AgCu5(110) surface [Amm2, orthorhombic], 6.7 Å thick; AM05; electron work function: 4.1 eV
Zr3Ir2NiZnAl2 [Amm2, orthorhombic]; PBEsol; Debye temperature (elastic): 346.0 K
Sc3AuAl2, (110) film, about 10 Å thick, with In for the outermost Al; PBEsol; ⟨dNN⟩: 2.862 angstrom; separation of the outermost nuclei along the surface normal: 8.235 angstrom; distance from a substituted site to the nearest host atom in the film: 2.955 angstrom
TiSi [Cmmm, orthorhombic]; PBEsol (remark: doubtful: a label or description may not fit the structure that was computed); volume per atom: 14 A^3/atom
IrBi2 [C2/m], (001) surface, 11.4 Å film; PBEsol; electron work function: 4.0 eV
W2Mo [C2/m, monoclinic], Ta_W (next to 6 Mo and 2 W), 1 in every 16 substituted; PBEsol; D(E) averaged from about 0.4 eV below to about 0.4 eV above EF: 0.495 states/eV per atom
Ni2CuAl4(10-11) surface [R-3m, rhombohedral], 10.4 Å thick; r2SCAN; D(E) averaged from about 0.2 eV below to about 0.2 eV above EF: 0.447 states/eV per atom
Cu3SbTe4(100) surface [I-42m, tetragonal], 15.1 Å thick; SOGGA (remark: doubtful: it includes the strain energy of another functional's geometry); surface energy γ: 0.6 J/m^2